DFT results

1. clean amorphous InGaZnO₄ with adsorbed TaCl₅, coverage 0.86 per nm², intact: r2SCAN+rVV10 (remark: partly dissociated, with a bond stretched by over 18%; one small patch, and a learned potential made the glass; a bond of the surface opens) shortest adsorbate–surface Cl–Zn distance 2.31 Å, shortest adsorbate–surface Cl–Ga distance 2.21 Å, shortest adsorbate–surface Ta–O distance 1.83 Å, maximum adsorption-induced Ta–Cl bond length change 0.443 Å